DFT (r2SCAN) predicts that TlSmW$_{2}$O$_{8}$ [C2/c, no. 15] has a mean Bader charge (Tl) of 0.85 e, a mean Bader charge (Sm) of 2.30 e, a mean Bader charge (W) of 3.07 e and a mean Bader charge (O) of -1.16 e.

r2SCAN+rVV10 predicts that Sr$_{2}$RhPdBi$_{4}$ [Amm2, no. 38] has a mean Bader charge (Sr) of 1.43 e, a mean Bader charge (Rh) of -0.79 e, a mean Bader charge (Pd) of -0.73 e and a mean Bader charge (Bi) of -0.33 e.

DFT (r2SCAN) predicts that NiIrCuSn [F-43m] has a mean Bader charge (Ni) of -0.01 e, a mean Bader charge (Ir) of -1.02 e, a mean Bader charge (Cu) of 0.21 e and a mean Bader charge (Sn) of 0.82 e.

DFT (r2SCAN) predicts that CaLa$_{2}$Zn$_{9}$ [R$\bar{3}$m, no. 166] has a mean Bader charge (Ca) of 1.37 e, a mean Bader charge (La) of 1.14 e and a mean Bader charge (Zn) of -0.41 e.

DFT (r2SCAN) gives YAgGe [P$\bar{6}$2m, no. 189] a mean Bader charge (Y) of 1.68 e, a mean Bader charge (Ag) of -0.47 e and a mean Bader charge (Ge) of -1.21 e.

DFT (r2SCAN) predicts that NiNb4S8 [P63/mmc] has a mean Bader charge (Ni) of 0.81 e, a mean Bader charge (Nb) of 1.63 e and a mean Bader charge (S) of -0.91 e.

DFT (r2SCAN) predicts that Ca3Co4Sn4 [I-43m] has a mean Bader charge (Ca) of 1.36 e, a mean Bader charge (Co) of -0.40 e and a mean Bader charge (Sn) of -0.62 e.

r2SCAN+rVV10 predicts that HgCdTe$_{2}$ [Cm, no. 8] has a mean Bader charge (Hg) of 0.18 e, a mean Bader charge (Cd) of 0.60 e and a mean Bader charge (Te) of -0.39 e.

r2SCAN+U gives CuHgZnF6 [C2/c] a mean Bader charge (Cu) of 1.44 e, a mean Bader charge (Hg) of 1.38 e, a mean Bader charge (Zn) of 1.52 e and a mean Bader charge (F) of -0.72 e.

DFT (r2SCAN) gives RbAuH4 [C2/c] a mean Bader charge (Rb) of 0.85 e, a mean Bader charge (Au) of 0.08 e and a mean Bader charge (H) of -0.23 e.

DFT (r2SCAN) gives Pd$_{5}$AuZn$_{4}$ [P4/mmm, no. 123] a mean Bader charge (Pd) of -0.36 e, a mean Bader charge (Au) of -0.14 e and a mean Bader charge (Zn) of 0.49 e.

DFT (r2SCAN) gives Zr$_{2}$Co$_{3}$Si [P6$_{3}$/mmc, no. 194] a mean Bader charge (Zr) of 1.45 e, a mean Bader charge (Co) of -0.82 e and a mean Bader charge (Si) of -0.44 e.